First-principles data

RPBE//r2SCAN+rVV10 gives initially bare TiN(100), after adsorbing 22.4 F per nm² (0.71 nm² cell) (remark: a rebuilt layer, which a real surface needn't reach; the slab may be too thin) a vacuum level relative to the Fermi level of 7.27 eV and a shift in work function (ΔΦ) caused by the surface modification of 4.64 eV.